Computed values

Task: estimate the HSE06 hybrid DFT result for carbon at the selenium position in MgZnSe2 in P-4m2 (ordered phase of the alloy) (remark: this charge state isn't settled).
Answer: nearest-neighbour C–Se distance, charge state +3 1.93 angstrom, off-centre displacement of the C atom at charge +3 2.40 angstrom, nearest-neighbour C–Se distance, charge state +2 1.86 angstrom, off-centre displacement of the C atom at charge +2 1.44 angstrom, nearest-neighbour C–Se distance, charge state +1 1.96 angstrom and off-centre displacement of the C atom at charge +1 1.35 angstrom